fcc Cu by PBE => Poisson's ratio (Hill average) 0.339, longitudinal speed of sound in a polycrystal 4.840 km/s, transverse speed of sound in a polycrystal 2.389 km/s, elastic Debye temperature 348.0 K; vs observed: Poisson's ratio 0.34 (fcc, 293 K), longitudinal speed of sound 5.01 km/s (approximate), transverse speed of sound 2.26 km/s (polycrystal, 293 K), Debye temperature 315 K (fcc, 298 K)
diamond (C), under 4 GPa pressure by PBE => Poisson's ratio (Hill average) 0.076, longitudinal speed of sound in a polycrystal 18.06 km/s, transverse speed of sound in a polycrystal 12.23 km/s, elastic Debye temperature 2231 K; vs observed: C (diamond, Fd-3m) at ambient pressure: Poisson's ratio 0.07 (CVD), longitudinal speed of sound 17.5 km/s, transverse speed of sound 12.3 km/s (derived from measured elastic constants), Debye temperature 1860 K (approximate)
BeTe (space group F-43m) by PBEsol => Poisson's ratio (Hill average) 0.223, longitudinal speed of sound in a polycrystal 4.746 km/s, transverse speed of sound in a polycrystal 2.833 km/s, elastic Debye temperature 332.8 K
rock-salt TiC by optB88-vdW => Poisson's ratio (Hill average) 0.214, longitudinal speed of sound in a polycrystal 10.07 km/s, transverse speed of sound in a polycrystal 6.077 km/s, elastic Debye temperature 922.2 K; vs observed: Poisson's ratio 0.199 (cubic, polycrystal, 293 K, isotropic average from single-crystal data), longitudinal speed of sound 10.09 km/s (ceramic, 96% dense, pulse-echo ultrasonic), transverse speed of sound 6.1 km/s (ceramic, 96% dense, pulse-echo ultrasonic), Debye temperature 841 K
cubic Ca3GeN (space group Pm-3m, no. 221) by r2SCAN => Poisson's ratio (Hill average) 0.228, longitudinal speed of sound in a polycrystal 6.065 km/s, transverse speed of sound in a polycrystal 3.600 km/s, elastic Debye temperature 423.6 K
tetragonal ordered In0.5Al0.5P (space group P-4m2, no. 115), +1.6% isotropic strain within the (100) plane by PBEsol => Poisson's ratio (Hill average) 0.268, longitudinal speed of sound in a polycrystal 5.746 km/s, transverse speed of sound in a polycrystal 3.234 km/s, elastic Debye temperature 375.4 K
orthorhombic Rh2CuAl (space group Pmm2, no. 25) by PBEsol => Poisson's ratio (Hill average) 0.315, longitudinal speed of sound in a polycrystal 5.967 km/s, transverse speed of sound in a polycrystal 3.102 km/s, elastic Debye temperature 438.6 K
cubic InN (space group F-43m, no. 216) by PBEsol => Poisson's ratio (Hill average) 0.327, longitudinal speed of sound in a polycrystal 5.460 km/s, transverse speed of sound in a polycrystal 2.769 km/s, elastic Debye temperature 370.4 K; vs observed: InN (P63mc): Debye temperature 660 K (calorimetric, fit over narrow temperature range, heat capacity Debye fit)